DFT results

Gd2Ir3Zn (R-3m), (01-15) surface | DFT (r2SCAN) | surface energy σ 1.69 J/m2